formula & case & functional & ΔE$_{ads}$(H$_2$O) at a metal/metalloid cation site [eV] & ΔE$_{ads}$(NH$_3$) at a metal/metalloid cation site [eV] & adsorption energy difference (H$_2$O minus NH$_3$) at a metal or metalloid cation site [eV] \\
\hline
scheelite terbium vanadate & (001) face & r²SCAN & -1.07 & -1.02 & -0.06 \\